Q: What does r²SCAN+rVV10 give for a freestanding (100)-oriented tetragonal ZrO2 (P42/nmc) thin film with a thickness of 8 cation layers (indexed on a 3.6 × 3.6 × 5.2 Å cell, with 3 × (O added as a peroxide) on each face per 37 Å² cell) (remark: not checked against measurements; only metastable; rough)?
A: The singlet-to-triplet excitation energy is 3.8 eV.